Computed values

CoSi (#198), free-standing [110] nanowire (d = 0.42 nm), 8 atoms per unit cell, composition Co4Si4, competing magnetic state with local moments up to 1.52 μ_B summing to 4.69 μ_B by RPBE on rescaled r²SCAN geometries (remark: not checked against measurements; partly reconstructed from the ideal cut; another spin state competes) → ballistic Landauer conductance normalised to wire cross-sectional area (axial current, 300 K) 0.510 ×10¹⁵ S/m²
Co (#225), free-standing [100] nanowire (d = 0.59 nm), 9-atom repeat unit, competing spin configuration, largest atomic moment 2.16 μB, sum of moments 18.31 μB by r²SCAN on rescaled PBEsol geometries (remark: not checked against measurements; another spin state competes) → ballistic Landauer conductance normalised to wire cross-sectional area (axial current, 300 K) 1.41 ×10¹⁵ S/m²